First-principles data

compound & symmetry & functional & result & measured \\
\hline
Cs2SeF6 & Fm-3m & r2SCAN+rVV10 & D_calc 4.23 g cm⁻³; energy relative to competing phases 16 meV per atom; cohesive energy E_c 3.51 eV atom⁻¹ & - \\
Rh4SnB2 & I4/mcm & r²SCAN & D_calc 9.50 g cm⁻³; energy relative to competing phases 99 meV per atom; cohesive energy E_c 5.69 eV atom⁻¹; density of states at the Fermi energy 0.39 per eV per atom & - \\
Zr3Ti3WSb2 & P-62m & r²SCAN & D_calc 7.71 g cm⁻³; energy relative to competing phases 87 meV per atom; cohesive energy E_c 5.35 eV atom⁻¹; density of states at the Fermi energy 0.75 per eV per atom & - \\
Cs2TlI3 & P-3m1 & r²SCAN & D_calc 5.20 g cm⁻³; cohesive energy E_c 2.61 eV atom⁻¹ & - \\
LiAg3Te4 & Pnma & r2SCAN+rVV10 & D_calc 6.76 g cm⁻³; energy relative to competing phases 24 meV per atom; cohesive energy E_c 2.89 eV atom⁻¹ & - \\
lithium iodide (LiI) & P63mc & r2SCAN+rVV10 & D_calc 3.46 g cm⁻³; energy relative to competing phases -937 meV per atom; cohesive energy E_c 2.90 eV atom⁻¹ & LiI (Fm-3m): density 4.06 g/cm³ (298 K), cohesive energy 129.7 kcal/mol (298 K) \\
Hf2PS & P-6m2 & PBEsol & D_calc 10.10 g cm⁻³; density of states at the Fermi energy 0.78 per eV per atom & - \\
CsScO2 & Pna21 & r2SCAN+rVV10 & D_calc 4.23 g cm⁻³; energy relative to competing phases -3 meV per atom; cohesive energy E_c 5.64 eV atom⁻¹ & - \\
MgZr6CdAl2 & Cmmm & r²SCAN & D_calc 5.81 g cm⁻³; energy relative to competing phases 28 meV per atom; cohesive energy E_c 4.67 eV atom⁻¹; density of states at the Fermi energy 0.69 per eV per atom & - \\
NaCuCO3 & P21/m & r2SCAN+rVV10 & D_calc 3.65 g cm⁻³; energy relative to competing phases 19 meV per atom; cohesive energy E_c 5.04 eV atom⁻¹ & - \\
BaPdHg & P-6m2 & r²SCAN & D_calc 8.45 g cm⁻³; energy relative to competing phases 10 meV per atom; cohesive energy E_c 2.82 eV atom⁻¹; density of states at the Fermi energy 0.38 per eV per atom & - \\
Ca2As & I4/mmm & r²SCAN & D_calc 3.14 g cm⁻³; energy relative to competing phases 46 meV per atom; cohesive energy E_c 3.47 eV atom⁻¹; density of states at the Fermi energy 0.17 per eV per atom & - \\
Li3AgH2 & P-3m1 & vdW-DF3-opt2 & D_calc 3.35 g cm⁻³; energy relative to competing phases 49 meV per atom; density of states at the Fermi energy 0.13 per eV per atom & - \\
WAlC2 & P-6m2 & r²SCAN & D_calc 9.54 g cm⁻³; energy relative to competing phases 430 meV per atom; cohesive energy E_c 6.45 eV atom⁻¹; density of states at the Fermi energy 0.51 per eV per atom & - \\
RbCN & Pmmn & r2SCAN+rVV10 & D_calc 2.42 g cm⁻³; cohesive energy E_c 4.82 eV atom⁻¹ & RbCN (cubic, Fm-3m): density 2.32 g/cm³ \\
TlSnBi & Imm2 & r²SCAN & D_calc 9.38 g cm⁻³; energy relative to competing phases 112 meV per atom; cohesive energy E_c 2.44 eV atom⁻¹; density of states at the Fermi energy 0.44 per eV per atom & - \\
HeBiCl3 & R3c & r2SCAN+rVV10 & D_calc 4.18 g cm⁻³; cohesive energy E_c 2.21 eV atom⁻¹ & - \\
K2BeSiO4 & I-4 & r²SCAN & D_calc 2.98 g cm⁻³; energy relative to competing phases -12 meV per atom; cohesive energy E_c 5.35 eV atom⁻¹ & - \\
Lu2In4O9 & P-3c1 & r²SCAN & D_calc 8.09 g cm⁻³; energy relative to competing phases 38 meV per atom; cohesive energy E_c 5.40 eV atom⁻¹ & - \\
MnFe2As & P4/mmm & r²SCAN & D_calc 7.71 g cm⁻³; energy relative to competing phases 156 meV per atom; cohesive energy E_c 3.92 eV atom⁻¹; density of states at the Fermi energy 0.68 per eV per atom & - \\
Zr2InN & P63/mmc & r²SCAN & D_calc 7.40 g cm⁻³; energy relative to competing phases -18 meV per atom; cohesive energy E_c 5.87 eV atom⁻¹; density of states at the Fermi energy 0.40 per eV per atom & density 7.53 g/cm³ (theoretical density from lattice parameters) \\
LaPdAs & P63/mmc & r²SCAN & D_calc 7.90 g cm⁻³; cohesive energy E_c 5.03 eV atom⁻¹; density of states at the Fermi energy 0.12 per eV per atom & - \\
Mn2RuPt & P4/mmm & PBE & D_calc 12.41 g cm⁻³; energy relative to competing phases 22 meV per atom; cohesive energy E_c 5.24 eV atom⁻¹; density of states at the Fermi energy 0.74 per eV per atom & - \\
wurtzite-derived Zn3MoN4 & - & r²SCAN & D_calc 5.97 g cm⁻³; energy relative to competing phases -128 meV per atom; cohesive energy E_c 4.01 eV atom⁻¹ & - \\